Computed values

We ran LAK on r2SCAN geometries on a Zn atom (bonded to 5 O; 3.20 Å from the defect) at an O vacancy with one H 2.2 Å away (charge -1; as H on metal; the missing O was bonded to 2 Ga and 1 Zn; the metals nearest to the vacant site are Ga at 1.6 Å, Zn at 1.7 Å, Ga at 2.7 Å, Zn at 3.1 Å and Zn at 3.2 Å) in amorphous In-Ga-Zn oxide (In:Ga:Zn = 1:1:2) (remark: such values missed their lab check; a learned potential made the glass; metals trap two of the electrons, and in HSE06 such forms are almost never as stable as charge +1; includes a lasting rearrangement of the glass; the sign means little, as η is near 1) and found that its zinc-67 quadrupolar coupling C_Q is -30.4 MHz. We ran DFT (r2SCAN) on a Zn atom (bonded to 4 O; 2.84 Å from the defect) at interstitial H (charge +1; as a hydroxyl; nearest metals Zn at 2.3 Å, Zn at 2.5 Å, Zn at 2.8 Å, Ga at 3.1 Å and Zn at 3.1 Å) in amorphous indium gallium zinc oxide with an atomic ratio of In:Ga:Zn = 3:1:2 (remark: such values missed their lab check; a learned potential made the glass) and found that its zinc-67 quadrupolar coupling C_Q is 12.8 MHz and its ηQ is 0.79. When a Zn atom (bonded to 4 O; 3.97 Å from the defect) at an O vacancy (charge 0; the missing O was bonded to 1 In and 3 Zn; nearest metals Zn at 1.3 Å, Zn at 1.5 Å, Zn at 2.1 Å, In at 2.6 Å and In at 3.4 Å) in amorphous In-Zn mixed oxide with a molar In-to-Zn ratio of 1:5 is calculated with DFT (r2SCAN) (remark: such values missed their lab check; a learned potential made the glass; includes a lasting rearrangement of the glass), the zinc-67 quadrupolar coupling C_Q is 23.5 MHz and the ηQ is 0.43. We ran DFT (r2SCAN) on a Zn atom (bonded to 4 O; 2.54 Å from the defect) at interstitial H (charge -1; as a hydroxyl; nearest metals Zn at 2.5 Å, Zn at 2.5 Å, Zn at 3.3 Å, Zn at 3.4 Å and Zn at 3.6 Å) in amorphous Ga-Zn mixed oxide with a molar Ga-to-Zn ratio of 1:5 (remark: such values missed their lab check; a learned potential made the glass; it may ionize in a larger cell; metals trap two of the electrons, and in HSE06 such forms are almost never as stable as charge +1) and found that its zinc-67 quadrupolar coupling C_Q is 12.7 MHz and its ηQ is 0.53. We ran HSE06 on r2SCAN geometries on a Zn atom (neighbours O at 2.01, 2.01 and 2.08 Å; H at 1.73 Å; nearest metal Zn at 3.05 Å; 1.73 Å from the defect) at an O vacancy holding one H (charge +1; as H on metal; the missing O was bonded to 2 In and 2 Zn; nearest metals Zn at 2.0 Å, In at 2.3 Å, In at 2.3 Å, Zn at 3.0 Å and Zn at 3.1 Å) in amorphous In-Ga-Zn oxide (In:Ga:Zn = 2:1:3) (remark: such values missed their lab check; a learned potential made the glass) and found that its zinc-67 quadrupolar coupling C_Q is 16.4 MHz and its ηQ is 0.85. When a Zn atom (bonded to 4 O; 3.51 Å from the defect) at interstitial H (charge -1; as H on metal; nearest metals Ga at 1.5 Å, Ga at 3.3 Å, Zn at 3.3 Å, Ga at 3.3 Å and Ga at 3.4 Å) in amorphous Ga-Zn mixed oxide with a molar Ga-to-Zn ratio of 2:1 is calculated with HSE06 on r2SCAN geometries (remark: such values missed their lab check; a learned potential made the glass; usually not the lowest form at this charge; includes a lasting rearrangement of the glass), the zinc-67 quadrupolar coupling C_Q is 30.9 MHz. When a Zn atom (bonded to 5 O at 1.97 to 2.26 Å) in amorphous indium gallium zinc oxide with an atomic ratio of In:Ga:Zn = 5:1:3 (quenched, defect-free, sample ID 6) is calculated with HSE06 on r2SCAN geometries (remark: such values missed their lab check; a learned potential made the glass), the zinc-67 quadrupolar coupling C_Q is 22.6 MHz. When a Zn atom (bonded to 4 O; 3.69 Å from the defect) at an O vacancy (charge +2; the missing O was bonded to 2 In and 2 Zn; nearest metals Zn at 2.3 Å, Zn at 2.3 Å, In at 2.7 Å, In at 3.0 Å and Zn at 3.0 Å) in amorphous In-Zn oxide (In:Zn = 1:2) is calculated with DFT (r2SCAN) (remark: such values missed their lab check; a learned potential made the glass), the zinc-67 quadrupolar coupling C_Q is 14.5 MHz and the ηQ is 0.47. When a Zn atom (bonded to 4 O; 3.64 Å from the defect) at an O vacancy with one H 3.4 Å away (charge -1; as H on metal; the missing O was bonded to 1 In, 1 Ga and 2 Zn; the metals nearest to the vacant site are In at 1.4 Å, In at 2.1 Å, In at 2.1 Å, Zn at 3.0 Å and Ga at 3.4 Å) in amorphous indium gallium zinc oxide with an atomic ratio of In:Ga:Zn = 4:2:3 is calculated with DFT (r2SCAN) (remark: such values missed their lab check; a learned potential made the glass; metals trap two of the electrons, and in HSE06 such forms are almost never as stable as charge +1; the sign means little, as η is near 1), the zinc-67 quadrupolar coupling C_Q is 23.2 MHz and the ηQ is 0.95. When a Zn atom (bonded to 4 O at 1.90 to 2.09 Å) (the lower in coupling of 2 such) in amorphous In-Zn mixed oxide with a molar In-to-Zn ratio of 2:1 (quenched, defect-free, sample ID 7) is calculated with DFT (r2SCAN) (remark: such values missed their lab check; a learned potential made the glass), the zinc-67 quadrupolar coupling C_Q is -24.9 MHz and the ηQ is 0.27. When a Zn atom (bonded to 4 O at 1.93 to 2.08 Å) in amorphous In-Zn oxide (In:Zn = 1:3) (defect-free, quenched sample 5) is calculated with DFT (r2SCAN) (remark: such values missed their lab check; a learned potential made the glass), the zinc-67 quadrupolar coupling C_Q is 32.9 MHz and the ηQ is 0.27. When a Zn atom (bonded to 4 O; 2.95 Å from the defect) at an O vacancy (charge +2; the missing O was bonded to 1 Ga and 2 Zn; nearest metals Zn at 2.1 Å, Zn at 2.1 Å, Ga at 2.5 Å, Zn at 2.9 Å and Zn at 3.3 Å) in amorphous Ga-Zn oxide (Ga:Zn = 1:2) is calculated with HSE06 on r2SCAN geometries (remark: such values missed their lab check; a learned potential made the glass; includes a lasting rearrangement of the glass), the zinc-67 quadrupolar coupling C_Q is 20.9 MHz. We ran LAK on r2SCAN geometries on a Zn atom (bonded to 4 O; 3.81 Å from the defect) at interstitial H (charge -1; as a hydroxyl; nearest metals Zn at 2.4 Å, Ga at 2.4 Å, Ga at 2.6 Å, Ga at 2.8 Å and Zn at 3.1 Å) in amorphous In-Ga-Zn oxide (In:Ga:Zn = 1:3:6) (remark: such values missed their lab check; a learned potential made the glass; metals trap two of the electrons, and in HSE06 such forms are almost never as stable as charge +1) and found that its zinc-67 quadrupolar coupling C_Q is 20.9 MHz. When a Zn atom (bonded to 4 O; 3.76 Å from the defect) at an O vacancy holding one H (charge +1; as H on metal; the missing O was bonded to 1 In and 3 Zn; nearest metals Zn at 1.9 Å, Zn at 2.3 Å, Zn at 2.5 Å, In at 2.8 Å and Zn at 3.8 Å) in amorphous indium gallium zinc oxide with an atomic ratio of In:Ga:Zn = 2:1:2 is calculated with LAK on r2SCAN geometries (remark: such values missed their lab check; a learned potential made the glass; the sign means little, as η is near 1), the zinc-67 quadrupolar coupling C_Q is 21.8 MHz. We ran DFT (r2SCAN) on a Zn atom (bonded to 4 O at 1.88 to 2.21 Å) in amorphous Ga-Zn mixed oxide with a molar Ga-to-Zn ratio of 1:1 (quenched, defect-free, sample ID 3) (remark: such values missed their lab check; a learned potential made the glass) and found that its zinc-67 quadrupolar coupling C_Q is -38.0 MHz and its ηQ is 0.58. We ran HSE06 on r2SCAN geometries on a Zn atom (bonded to 4 O at 1.93 to 2.00 Å) in amorphous indium gallium zinc oxide with an atomic ratio of In:Ga:Zn = 1:1:4 (quenched, defect-free, sample ID 5) (remark: such values missed their lab check; a learned potential made the glass; the sign means little, as η is near 1) and found that its zinc-67 quadrupolar coupling C_Q is 16.7 MHz. We ran DFT (r2SCAN) on a Zn atom (bonded to 5 O; 3.20 Å from the defect) at an O vacancy holding one H (charge -1; as H on metal; the missing O was bonded to 2 In and 1 Zn; nearest metals In at 1.8 Å, In at 1.9 Å, Zn at 2.2 Å, Ga at 2.8 Å and Ga at 3.0 Å) in amorphous InGaZnO4 (remark: such values missed their lab check; a learned potential made the glass; the structure isn't a minimum in HSE06; it may ionize in a larger cell; metals trap two of the electrons, and in HSE06 such forms are almost never as stable as charge +1) and found that its zinc-67 quadrupolar coupling C_Q is 24.8 MHz and its ηQ is 0.18. We ran HSE06 on r2SCAN geometries on a Zn atom (bonded to 4 O at 1.89 to 2.30 Å) in amorphous indium gallium zinc oxide with an atomic ratio of In:Ga:Zn = 2:3:1 (quenched, defect-free, sample ID 5) (remark: such values missed their lab check; a learned potential made the glass) and found that its zinc-67 quadrupolar coupling C_Q is 32.7 MHz.